Calculated properties

Crystal  Space group  Theory  E_f [eV atom⁻¹]
HgPbSSe  P6_3mc, #186  r2SCAN  -0.32
Cs2Sn2Cl5I  Amm2, #38  PBEsol  -1.44